First-principles data

Task: estimate the DFT (PBE) result for the (001) surface of α-MoSi2 [I4/mmm] (15.6 Å film).
Answer: density of electronic states g(E) within roughly 0.2 eV on either side of the Fermi level 0.255 states/eV per atom

Task: estimate the DFT (PBEsol) result for the (001) surface of C54 TiGe2 [Fddd] (10.9 Å film).
Answer: density of electronic states g(E) within roughly 0.2 eV on either side of the Fermi level 0.714 states/eV per atom

Q: What does PBEsol+D3(BJ) give for the (001) face of strontium copper oxide Sr2CuO3 [Immm] (6.3 Å thin film) (remark: doubtful)?
A: The density of electronic states g(E) within roughly 0.2 eV on either side of the Fermi level is 0.110 states/eV per atom.

Task: estimate the DFT (PBE) result for the (010) face of h-TiAl2 (18.2 Å thin film).
Answer: density of electronic states g(E) within roughly 0.2 eV on either side of the Fermi level 0.469 states/eV per atom

Q: What does DFT (PBEsol) give for the (001) face of B20 NiSi (6.8 Å thin film)?
A: The density of electronic states g(E) within roughly 0.2 eV on either side of the Fermi level is 0.389 states/eV per atom.

Task: estimate the LDA+U result for a sheet of copper tin oxide CuSnO2 [P4mm] (N = 3 layers) (remark: doubtful).
Answer: density of electronic states g(E) within roughly 0.2 eV on either side of the Fermi level 0.346 states/eV per atom

Task: estimate the DFT (PBEsol) result for the (001) face of ordered In0.5Ga0.5Bi [P-4m2] (9.6 Å thin film) (remark: doubtful).
Answer: density of electronic states g(E) within roughly 0.2 eV on either side of the Fermi level 0.329 states/eV per atom

Task: estimate the DFT (PBEsol) result for the (100) face of tungsten molybdenum silicide W2MoSi6 [C2/m] (5.9 Å thin film).
Answer: density of electronic states g(E) within roughly 0.2 eV on either side of the Fermi level 0.471 states/eV per atom